Calculated properties

Calculations on an In atom (neighbours O at 2.10, 2.15, 2.21, 2.26 and 2.29 Å; H at 1.85 Å; nearest metal In at 3.07 Å; 1.85 Å from the defect) at interstitial H (charge -1; as H on metal; nearest metals In at 1.8 Å, In at 1.9 Å, In at 2.6 Å, Zn at 3.2 Å and In at 3.6 Å) in amorphous InGaZnO4 (cooled at 270 K/ps) with r2SCAN ΔSCF (remark: not checked against measurements; a learned potential made the glass; usually not the lowest form at this charge; without the cell's charged background, about 0.2 eV higher per unit of positive charge) yield an In 3d BE shift vs. mean In BE of the defect-free film of 0.22 eV.